First-principles data

[r2SCAN on HSE06 geometries] diamond cubic Si (space group Fd-3m), Cd on Si's site, charge 0, spin 1, about C3v symmetry, nucleus: Si with 4 Si at 2.36 Å, 5.84 Å from the atom with the most spin, mean of 6 alike (remark: the ground state is unsure; the isotropic part lacks core polarization): isotropic hyperfine constant a(²⁹Si) = -3.95 MHz, ²⁹Si dipolar hyperfine coupling T (A∥ = a_iso + 2T) = -1.18 MHz